First-principles data

DD-RSH-CAM gives N incorporated on the S sublattice (N_S) in GaZn3AgS5 in P1 (1a site at (0.14, 0.52, 0.61)) (remark: further charges may be stable) a (+/0) thermodynamic transition level above the valence band edge of 0.21 eV, a (+/0) thermodynamic transition level below the conduction band edge of 3.29 eV, a (0/−) thermodynamic transition level above the valence band edge of 0.44 eV and a (0/−) thermodynamic transition level below the conduction band edge of 3.06 eV.
r²SCAN with HSE06 band edges gives the Ge vacancy (V_Ge) in wurtzite-stannite copper cadmium germanium selenide (remark: further charges may be stable) a number of singly occupied orbitals in the +2 charge state of 0.00, a number of singly occupied orbitals in the +1 charge state of 1, a number of singly occupied orbitals in the -1 charge state of 1 and a number of singly occupied orbitals in the -2 charge state of 0.00.
DFT (r2SCAN) gives the (110) surface of ε-Cu3Sn in Cmcm (ending in CuSn over 2 Cu, CuSn and 2 Cu) a direction-averaged surface stress (tensile positive) of 1.4 N/m.
r²SCAN+rVV10 with HSE06 band edges predicts that the O vacancy (V_O) in SnHPO4 (stannous hydrogen phosphate) in P2_1/c (Wyckoff position 4e at (0.49, 0.08, 0.77), chemical potentials fixed by the host's decomposition products) (remark: further charges may be stable) has an E_form at the VBM (q = +2) of -2.13 eV and an E_form at the VBM (q = 0) of 0.41 eV.
DFT (r2SCAN) predicts that the Au5Sr(10-10) surface in P6/mmm (top layer Au, then 2 Au and, on the other side, top layer SrAu, then Au) has a surface energy averaged over both terminations of 0.88 J m⁻² and a mean tensile surface stress averaged over in-plane directions of 1.4 N/m.
DD-RSH-CAM predicts that a Ca antisite on the Ge site (Ca_Ge) in CaGe4O9 in C2 (4c site (0.22, 0.29, 0.32)) has a (2+/+) thermodynamic transition level above the valence band edge of 2.56 eV, a (2+/+) thermodynamic transition level below the conduction band edge of 4.59 eV, a (+/−) thermodynamic transition level above the valence band edge of 3.02 eV, a (+/−) thermodynamic transition level below the conduction band edge of 4.13 eV, a (−/2−) thermodynamic transition level above the valence band edge of 3.30 eV and a (−/2−) thermodynamic transition level below the conduction band edge of 3.84 eV.
DFT (r2SCAN) predicts that the PtLa2O2(001) surface in I4/mmm (top layer a half-occupied layer of Pt, then La, from the bulk band edges) has an EA of 3.5 eV.
DFT (r2SCAN) predicts that the BaC8(001) surface in Fddd (top layer a half-occupied layer of Ba, then 8 C) has a surface energy averaged over both terminations of 0.51 J m⁻² and a mean tensile surface stress averaged over in-plane directions of 1.0 N/m.
r²SCAN with HSE06 band edges predicts that Na incorporated on the Ba sublattice (Na_Ba) in Ba2Ge in Pnma (4c site (0.15, 0.25, 0.58)) has a (0/−) thermodynamic transition level above the valence band edge of 0.01 eV and a (0/−) thermodynamic transition level below the conduction band edge of 0.31 eV.
hybrid DFT (HSE06) predicts that a S–vacancy defect pair (S_O–V_O) in monoclinic hafnium(IV) oxide (remark: S_O–v_O(+6) is lower with its parts further apart; S_O–v_O(+6) has rearranged away from the named sites; S_O–v_O(+6) may not be converged; the host may rearrange around S_O–v_O(+6); a level of S_O–v_O may be missing) has a metastable (6+/5+) thermodynamic transition level above the valence band edge of 1.30 eV and a metastable (6+/5+) thermodynamic transition level below the conduction band edge of 4.39 eV.
DFT (r2SCAN) predicts that a random alloy of La0.5Y0.5ScO3 in Pnma has an E_f of -3.8 eV atom⁻¹.
DFT (r2SCAN) gives the (101) surface of CsYMo2O8 in P2/c (ending in O over O and 2 O) a displacement of surface oxygen atoms away from the middle of the slab of 0.41 Å.